DFT results

At the r2SCAN level, a freestanding 1.73-nm-thick (010)-oriented thin film of zirconium disilicide in #63 (slab of 11 atomic layers cleaved to leave Si 2.14 Å above the underlying Zr plane on each face) (remark: this method missed its lab check on elements' work functions) shows a work function of 5.39 eV.
According to r²SCAN on r²SCAN+rVV10 geometries, a surface O atom (bonded to 3 Al, and to S of the adsorbate; level with the adsorbate-free surface's top heavy atom) beside intact adsorbed SF4 on bare α-Al2O3(0001) (coverage 0.73 per nm²) (remark: partly dissociated, with a bond stretched by over 18%; at best metastable, as a reacted form is lower) has a Bader effective charge of oxygen in the ground state of -1.44 e and an O Bader charge (core-hole state, incl. hole charge) of -0.89 e.